DFT results

When 2H-aluminium nitride (10-10) (5.4 Å film) is calculated with GGA-PBE, the ionization energy is 5.62 eV. Experiment gives AlN (P63mc) an ionisation energy of 9.5 eV (air-exposed epitaxial film, unchanged after sputter and anneal, synchrotron ARUPS).
When double perovskite barium yttrium tantalate (110) (space group No. 225) (6.0 Å film) is calculated with GGA-PBEsol, the ionization energy is 5.05 eV.
When a (001)-oriented slab of silicon(IV) oxide (SiO2) (about 9 Å thick) is calculated with GGA-PBE, the ionization energy is 8.06 eV.
We ran DFT-LDA on anatase titanium(IV) oxide (110) (5.3 Å film) and found that its ionization energy is 7.52 eV. Experimentally, TiO2 (anatase, I41/amd) has an ionisation energy of 7.3 eV (valence band maximum relative to vacuum).
We ran r2SCAN meta-GGA on BaCdPF (100) (space group No. 129) (6.6 Å film) and found that its ionization energy is 3.77 eV.
When Cd2Hg2SeTe3 (11-20) (space group No. 160) (9.3 Å film) is calculated with GGA-PBE, the ionization energy is 5.23 eV.
We ran DFT-LDA on the (11-20) surface of GaAlO3 (space group R3c) (9.7 Å film) and found that its ionization energy is 7.37 eV.
When wurtzite mercury(II) telluride (11-20) (6.9 Å film) is calculated with HSE06 hybrid DFT, the ionization energy is 5.57 eV. When HgTe (F-43m) is measured, the ionisation energy is 5.5 eV (photoelectric threshold).
We ran GGA-PBE on the (100) surface of strontium gallium tantalate (Sr2GaTaO6) (space group No. 87) (11.1 Å film) and found that its ionization energy is 5.84 eV.
We ran GGA-PBEsol on the (11-20) surface of SnGe4STe4 (space group R3m) (4.2 Å film) and found that its ionization energy is 4.62 eV.
When InCu3O2 (0001) (space group No. 166) (13.0 Å film) is calculated with DFT-LDA, the ionization energy is 4.55 eV.
We ran SCAN on a (110)-oriented slab of aluminium antimonide (AlSb) (about 9 Å thick, with As for the outermost Sb) and found that its ionization energy is 5.21 eV.